Calculated properties

Holes in BaAsF [Cmcm] was studied in HSE06 + spin-orbit coupling, where its Seebeck coefficient at 600 K and a carrier concentration of 1e+18 cm⁻³ equals 0 μV/K, its Seebeck coefficient at 600 K and a carrier concentration of 1e+19 cm⁻³ equals 0 μV/K, its Seebeck coefficient at 600 K and a carrier concentration of 1e+20 cm⁻³ equals 0 μV/K and its Seebeck coefficient at 600 K and a carrier concentration of 1e+21 cm⁻³ equals -2 μV/K.
Within HSE06 + spin-orbit coupling, electrons in Ge3Sb4O12 [I-43d] is found to have a Seebeck coefficient at 600 K and a carrier concentration of 1e+18 cm⁻³ of -745 μV/K, a Seebeck coefficient at 600 K and a carrier concentration of 1e+19 cm⁻³ of -546 μV/K, a Seebeck coefficient at 600 K and a carrier concentration of 1e+20 cm⁻³ of -348 μV/K and a Seebeck coefficient at 600 K and a carrier concentration of 1e+21 cm⁻³ of -150 μV/K.